Simulation summary

When an interfacial N dangling bond backed by three Ga, with F added, in SiO2 on the polar faces of GaN (depth 1.1 Å in the GaN, N-polar (000-1) face against SiO2, interface 2) is calculated with hybrid DFT (HSE06) (remark: one site in one model; the site was built around H, so may be tight; a lower structure may be missing; not checked against measurements), the binding energy of F relative to a free F atom (positive if bound), charge state 0 before and after binding is 1.95 eV and the binding energy with respect to free atomic fluorine for a mid-gap Fermi level in GaN (positive means favourable) is 1.95 eV.

When an O vacancy with added F near the interface of orthorhombic Hf0.5Zr0.5O2(100) on amorphous SiO2 (0.7 Å into the orthorhombic Hf0.5Zr0.5O2 from interface 1) is calculated with hybrid DFT (HSE06) (remark: one site in one model; a lower state of another sort isn't counted; not checked against measurements), the binding energy (positive if bound) relative to a free F atom (Fermi level at the VBM of orthorhombic Hf0.5Zr0.5O2) is 2.39 eV and the binding energy (positive if bound) relative to a free F atom (Fermi level at mid-gap of orthorhombic Hf0.5Zr0.5O2) is 5.17 eV.

When an As dangling bond (backed by two Ga and one As) with added F near the interface of Al2O3 on As-terminated GaAs(001) (1.2 Å from interface 2 on the GaAs side, bottom As-terminated GaAs(001) surface in contact with Al2O3) is calculated with hybrid DFT (HSE06) (remark: one site in one model; the site was built around H, so may be tight; a lower structure may be missing; the passivant doesn't stay bonded at the defect; the defect moves or rebonds away from this site; not checked against measurements), the binding energy of F relative to a free F atom (positive if bound), charge state -1 before and after binding is 3.43 eV and the F binding energy E_b (free-atom reference, E_F at the GaAs VBM, positive = bound) is 4.08 eV.

When F at an O vacancy near the interface of a Hf0.5Zr0.5O2/SiO2 stack on Si(001) (first SiO2/Hf0.5Zr0.5O2 interface (no. 2), 0.1 Å into the amorphous Hf0.5Zr0.5O2) is calculated with hybrid DFT (HSE06) (remark: one site in one model; not checked against measurements), the fluorine binding energy referenced to the free atom for a Fermi level at the silicon conduction band edge (positive when bound) is 5.22 eV.